DFT results

Calculations on Fe$_{3}$Co$_{2}$ (space group Fmmm) with PET-OMat-S (machine-learned potential) (remark: without LO-TO splitting) yield a highest zone-center phonon frequency of 291 cm⁻¹.
Calculations on InCuO (space group Cmme) with SevenNet-0 (machine-learned potential) (remark: without LO-TO splitting) yield a highest zone-center phonon frequency of 662 cm⁻¹.